Simulation summary

Sc3VO in P4/mmm by r²SCAN -> ΔHf -1.22 eV atom⁻¹